Calculated properties

Calculations on the (110) surface of Heusler ScCu2In (Fm-3m) (8.9 Å film) with PBE yield a WF of 3.96 eV. Calculations on a (11-20) slab of rhombohedral AlBAs2 (R3m) (3.7 Å thin film) with PBE yield a CBM depth below vacuum of 4.02 eV.